| Crystal | Space group | Case | Functional | Remark | Surface energy γ [J m⁻²] |
|---|---|---|---|---|---|
| TaNbC2 | R-3m | (11-20) surface, 7.8 Å film | MACE-MPA-0 (machine-learned potential) | - | 2.6 |
| (010) monoclinic Pb3Sn2S5 surface | C2/m | 11.7 Å thick film | optB86b-vdW | doubtful: it includes the strain energy of another functional's geometry | 0.3 |